Computed values

| Formula | Symmetry | System | Functional | Largest lasting moment of a d shell in the paramagnet [μB] | Largest instantaneous moment of a d shell [μB] |
|---|---|---|---|---|---|
| L12 PtNi3 | Pm-3m | - | PBEsol+DMFT | 0.324 | 1.056 |
| Au2 Mn1 Zn1 | Fm-3m | - | PBEsol+DMFT | 3.729 | 3.823 |
| Al3 Co4 Ti1 | I4/mmm | - | PBEsol+DMFT | 0.251 | 1.581 |
| Co2FeSi | Fm-3m | Zr substituting for Fe, 1 in 8 | PBEsol+DMFT | 2.462 | 2.679 |